Simulation summary

Within r2SCAN-L, Lu2Cr2C3 [C2/m] (remark: doubtful: the average over energy may be far from the value at the Fermi level itself, and can even change the other way) is found to have a near-Fermi-level density of states (DOS, window half-width ≈ 0.2 eV) of 0.600 states/eV per atom.

Within vdW-DF-cx, NbW4 [I4/m] is found to have a near-Fermi-level density of states (DOS, window half-width ≈ 0.2 eV) of 0.391 states/eV per atom.

InB3N3P [Amm2] (at 4 GPa) was studied in vdW-DF3-opt2, where its near-Fermi-level density of states (DOS, window half-width ≈ 0.2 eV) equals 0.334 states/eV per atom.

Within mBEEF, A15 V3Ni is found to have a near-Fermi-level density of states (DOS, window half-width ≈ 0.2 eV) of 1.364 states/eV per atom.

LaY3As4 [Cmmm] was studied in DFT-PBEsol, where its near-Fermi-level density of states (DOS, window half-width ≈ 0.2 eV) equals 0.119 states/eV per atom.

Within rSCAN, LaCuAl [P-6m2] is found to have a near-Fermi-level density of states (DOS, window half-width ≈ 0.2 eV) of 0.905 states/eV per atom and a mean carrier speed at the Fermi energy of 3.121 10⁵ m/s.

Ni4Cu3Zn [I4/mmm] (-1.6% biaxial strain in the (100) plane) was studied in MGGAC (remark: doubtful: the average over energy may be far from the value at the Fermi level itself, and can even change the other way), where its near-Fermi-level density of states (DOS, window half-width ≈ 0.2 eV) equals 1.026 states/eV per atom.

Cu3Ge (tricopper germanide) [Pm-3m] was studied in DFT (LDA), where its near-Fermi-level density of states (DOS, window half-width ≈ 0.2 eV) equals 0.310 states/eV per atom and its mean carrier speed at the Fermi energy equals 9.911 10⁵ m/s.

PdAu4Ag3 [I4/mmm] was studied in DFT (r2SCAN), where its near-Fermi-level density of states (DOS, window half-width ≈ 0.2 eV) equals 0.298 states/eV per atom.

TiPd [P4/nmm] (on the lattice of TiAg) was studied in DFT (r2SCAN), where its near-Fermi-level density of states (DOS, window half-width ≈ 0.2 eV) equals 0.852 states/eV per atom and its mean carrier speed at the Fermi energy equals 2.946 10⁵ m/s.

Within WC, Ti3Mo4 [I4/mmm] is found to have a near-Fermi-level density of states (DOS, window half-width ≈ 0.2 eV) of 1.083 states/eV per atom.

Fe2Co [P-3m1] (-1.2% biaxial strain in the (0001) plane) was studied in WC, where its near-Fermi-level density of states (DOS, window half-width ≈ 0.2 eV) equals 0.800 states/eV per atom, its mean carrier speed at the Fermi energy equals 3.619 10⁵ m/s, its spin polarisation of the electronic states near the Fermi level equals -28.80 %, its largest local magnetic moment (spin contribution) equals 2.465 μ_B, its E_MCA (positive: easy axis, negative: easy plane) equals 0.090 meV per atom and its MAE per unit volume (positive for easy-axis anisotropy) equals 1.340 MJ/m³.

Within DFT (r2SCAN), V3NP [I4/mcm] (on the lattice of Cr3NP) is found to have a near-Fermi-level density of states (DOS, window half-width ≈ 0.2 eV) of 0.773 states/eV per atom.

Within OFR2, MgLu3Rh3Cu2 [Amm2] (+1.6% biaxial strain in the (001) plane) is found to have a near-Fermi-level density of states (DOS, window half-width ≈ 0.2 eV) of 0.434 states/eV per atom.

Within DFT-PBEsol, Fe2Rh5Pt [I4/mmm] is found to have a near-Fermi-level density of states (DOS, window half-width ≈ 0.2 eV) of 0.986 states/eV per atom, a spin polarisation of the electronic states near the Fermi level of 26.00 % and a largest local magnetic moment (spin contribution) of 2.973 μ_B.

Within HISS, Ni2Mn [P-3m1] (remark: not the ground state) is found to have a near-Fermi-level density of states (DOS, window half-width ≈ 0.2 eV) of 0.305 states/eV per atom, a spin polarisation of the electronic states near the Fermi level of -39.55 % and a largest local magnetic moment (spin contribution) of 4.032 μ_B.

ZrTiNbSb [I4/mmm] was studied in HISS, where its near-Fermi-level density of states (DOS, window half-width ≈ 0.2 eV) equals 0.465 states/eV per atom.

HfFeSi [P4/nmm] was studied in DFT-PBEsol, where its near-Fermi-level density of states (DOS, window half-width ≈ 0.2 eV) equals 0.633 states/eV per atom, its Hill shear modulus equals 89.62 GPa, its Young's modulus (Voigt–Reuss–Hill average) equals 229.0 GPa, its elastic modulus C11 equals 264.8 GPa, its elastic modulus C12 equals 97.70 GPa and its elastic modulus C13 equals 137.9 GPa.

WHfS4 [P-6m2] was studied in TASK, where its near-Fermi-level density of states (DOS, window half-width ≈ 0.2 eV) equals 0.165 states/eV per atom.

Within DFT-PBEsol, CrPt6Cu [Fm-3m] (at 6 GPa) (remark: doubtful) is found to have a near-Fermi-level density of states (DOS, window half-width ≈ 0.2 eV) of 1.083 states/eV per atom.

Ta5Mn4Ir [P4/mmm] (+2.4% uniaxial strain along [110]) was studied in DFT-PBEsol, where its near-Fermi-level density of states (DOS, window half-width ≈ 0.2 eV) equals 0.671 states/eV per atom, its ΔE vs. the undeformed cell equals 5.754 meV per atom and its uniaxial tensile stress (negative in compression) equals 5.238 GPa.

Within DFT (LDA), H2CoO2 [P-3m1] is found to have a near-Fermi-level density of states (DOS, window half-width ≈ 0.2 eV) of 0.898 states/eV per atom, a spin polarisation of the electronic states near the Fermi level of -99.98 % and a largest local magnetic moment (spin contribution) of 2.502 μ_B.

Within hybrid DFT (HSE06), D022 VPt3 [I4/mmm] is found to have a near-Fermi-level density of states (DOS, window half-width ≈ 0.2 eV) of 0.600 states/eV per atom, a spin polarisation of the electronic states near the Fermi level of 56.16 %, a Hill shear modulus of 111.9 GPa, a Young's modulus (Voigt–Reuss–Hill average) of 287.6 GPa, an elastic modulus C11 of 331.2 GPa and an elastic modulus C12 of 170.9 GPa.

Within DFT (r2SCAN), Ag2CoAl3 [P3m1] (remark: doubtful) is found to have a near-Fermi-level density of states (DOS, window half-width ≈ 0.2 eV) of 0.295 states/eV per atom.